Computed values

Within a mean-field microkinetic model on r2SCAN+rVV10//rev-vdW-DF2 (worse than guessing on published processes), thermal ALD of TiSi2 on Si-terminated C49-TiSi2(021) (axes a < c < b) from Ti(N(CH3)2)2Cl2, then SiH2I2 (doses: 10 Pa for 2 s then 100 Pa for 10 s, with 5 s purges) (remark: this model missed its lab check; growth from the precursor alone may be false; the model has no sink for the precursor's carbon, so any that stays limits growth; some by-products' volatility is assumed; no growth of TiSi2, with solid Si3N4 favoured; that may be false, as this functional puts deposition too far uphill) is found to have a net growth per cycle (GPC) of Si at 300 °C of 0.033 atoms/nm² and a net growth per cycle (GPC) of Ti at 300 °C of 0.017 atoms/nm². thermal ALD of Ti5Si3 on Si/Ti-terminated Ti5Si3(0001) from Ti(CH3)2Cp2, then SiH4, then H2 (doses: 10 Pa for 2 s then 100 Pa for 10 s then 100 Pa for 10 s, with 5 s purges) was studied in a mean-field microkinetic model on r2SCAN+rVV10//rev-vdW-DF2 (worse than guessing on published processes) (remark: this model missed its lab check; the model has no sink for the precursor's carbon, so any that stays limits growth; saturation is unsure, as dense layers rebuild the surface; no growth of Ti5Si3, with solid TiC favoured; that may be false, as this functional puts deposition too far uphill), where its net growth per cycle (GPC) of Si at 100 °C equals 0.00 atoms/nm², its net growth per cycle (GPC) of Ti at 100 °C equals 0.00 atoms/nm², its net growth per cycle (GPC) of Si at 200 °C equals 0.022 atoms/nm² and its net growth per cycle (GPC) of Ti at 200 °C equals 0.00 atoms/nm².